{"compound": "PtRb₂As₂ (100) surface", "space_group": "No. 63", "system": "thickness t = 6.6 Å", "method": "HLE16", "ionization energy [eV]": 2.3}
{"compound": "Ga₃NiMg₂ (010) surface", "space_group": "No. 63", "system": "thickness t = 12.7 Å", "method": "PET-OMat-S (machine-learned potential)", "surface energy [J/m2]": 1.0}
{"compound": "SnInPd₄Ca₂ (101̄0) surface", "space_group": "No. 164", "system": "thickness t = 7.9 Å", "method": "hybrid DFT (HSE06)", "work function [eV]": 3.4}
{"compound": "GaCoFe₄", "space_group": "No. 123", "method": "DFT (PBEsol)", "density of states within about 0.2 eV of the Fermi level [states/eV per atom]": 1.020, "spin polarisation near the Fermi level [%]": -40.01, "shear modulus (Hill average) [GPa]": 78.05, "Young's modulus (Hill average) [GPa]": 205.5, "elastic constant C11 [GPa]": 226.8, "elastic constant C12 [GPa]": 143.0}